B₃Nb₂Zr₂ [C2/m, No. 12] by optB88-vdW => density of states N(E) averaged over approximately EF ± 0.4 eV 0.466 states/eV per atom